## Cu3NiPd4 (space group No. 123)
HSE06 results
density of states within about 0.4 eV of the Fermi level: 0.229 states/eV per atom
spin polarisation near the Fermi level: -23.05 %
largest spin moment on one atom: 1.469 μB

## GaPt2Zr (space group No. 194)
mBEEF results
density of states within about 0.4 eV of the Fermi level: 0.412 states/eV per atom

## PtSrSi2Ge (space group No. 107)
HLE17 results
density of states within about 0.4 eV of the Fermi level: 0.317 states/eV per atom

## Hf2Zn (space group I4/mmm)
HSEsol results
density of states within about 0.4 eV of the Fermi level: 0.510 states/eV per atom

## CoFeC (space group No. 10), 1/1 SL
vdW-DF results
density of states within about 0.4 eV of the Fermi level: 0.953 states/eV per atom
spin polarisation near the Fermi level: -37.51 %
largest spin moment on one atom: 1.478 μB

## Mo2TiTaNb3 (space group No. 166), 2/2 SL
r2SCAN+D3(BJ) results
density of states within about 0.4 eV of the Fermi level: 1.000 states/eV per atom

## MoHf4 (space group No. 12)
BEEF-vdW results
density of states within about 0.4 eV of the Fermi level: 1.021 states/eV per atom

## NbVC2 (space group Pmmn), 4 + 4 superlattice
HSE06 results
density of states within about 0.4 eV of the Fermi level: 0.380 states/eV per atom